{"compound": "BaMg₂AgIn", "space_group": "I4mm", "system": "neutral Vac_Mg, relative to the pure elements, supercell of 45 atoms", "method": "SevenNet-l3i5 (machine-learned potential)", "E_f [eV]": 0.8}
{"compound": "Ca₂Pt₃AgGe₄", "space_group": "P4̄m2", "system": "neutral Vac_Ca, relative to the pure elements, supercell of 30 atoms", "method": "PET-MAD-S 1.6 (machine-learned potential)", "E_f [eV]": 3.6}
{"compound": "Rh2CuGe", "space_group": "Fm-3m", "system": "neutral Ge vacancy, 32-atom cell, from the pure elements", "method": "HSE", "remark": "doubtful: it includes the strain energy of another functional's geometry", "E_f [eV]": 4.4}
{"compound": "Pd₅Cu₃", "space_group": "Cmmm", "system": "neutral Vac_Pd (site 2 of 3), 32-atom cell, Pd-rich growth conditions", "method": "r²SCAN+D3(BJ)", "E_f [eV]": 1.5}
{"compound": "Ba₃Fe₂SnO₉", "space_group": "P4/mmm", "system": "neutral Vac_O (site 4 of 4), relative to the pure elements, supercell of 30 atoms", "method": "HSE", "remark": "doubtful: it includes the strain energy of another functional's geometry", "E_f [eV]": -1.0}
{"compound": "Nb₂WSi₆", "space_group": "C222", "system": "neutral Nb_W, relative to the pure elements, supercell of 36 atoms", "method": "GGA-PBEsol", "E_f [eV]": -0.8}
{"compound": "W₂Mo₂GeSi₇", "space_group": "P4mm", "system": "neutral Vac_W (next to 4 Ge and 6 Si), relative to the pure elements, supercell of 48 atoms", "method": "GGA-PBEsol", "E_f [eV]": 3.1}
{"compound": "Li2PdTeO6", "space_group": "R3", "system": "neutral Te interstitial, 40-atom cell, from the pure elements", "method": "GGA-PBEsol", "E_f [eV]": 1.9}
{"compound": "Ga6Al2As3Sb5", "space_group": "Pm", "system": "neutral As vacancy (site 3 of 3), 32-atom cell, from the pure elements", "method": "HSE", "remark": "doubtful: it includes the strain energy of another functional's geometry", "E_f [eV]": 4.0}
{"compound": "Ge₂Si₅C₅", "space_group": "P3m1", "system": "neutral Siᵢ, relative to the pure elements, supercell of 48 atoms", "method": "GGA-PBEsol", "remark": "doubtful", "E_f [eV]": 1.1}
{"compound": "Si₄C₃Ge", "space_group": "Pmc2₁", "system": "neutral Vac_Ge, relative to the pure elements, supercell of 32 atoms", "method": "HSE", "remark": "doubtful: it includes the strain energy of another functional's geometry", "E_f [eV]": 3.3}
{"compound": "In₄AlPSb₄", "space_group": "R3m", "system": "neutral P_In (site 2 of 4), relative to the pure elements, supercell of 30 atoms", "method": "PET-MAD-S 1.6 (machine-learned potential)", "E_f [eV]": 2.5}
{"compound": "Sc₂Pd₂Ag", "space_group": "P4/mbm", "system": "neutral Bᵢ, relative to the pure elements, supercell of 30 atoms", "method": "r²SCAN+SOC", "remark": "doubtful: it includes the strain energy of another functional's geometry", "E_f [eV]": 1.0}
{"compound": "NbMoSeTe₃", "space_group": "P3m1", "system": "neutral Mo_Se, relative to the pure elements, supercell of 24 atoms", "method": "BEEF-vdW", "remark": "doubtful: it includes the strain energy of another functional's geometry", "E_f [eV]": 4.1}
{"compound": "GaAlS₃", "space_group": "Pnma", "system": "neutral Al_Ga, relative to the pure elements, supercell of 40 atoms", "method": "r²SCAN", "E_f [eV]": -1.1}
{"compound": "In₄Ga₂PAs₅", "space_group": "Pm", "system": "neutral As_Ga (site 1 of 2), relative to the pure elements, supercell of 24 atoms", "method": "mBEEF", "remark": "doubtful: it includes the strain energy of another functional's geometry", "E_f [eV]": 2.0}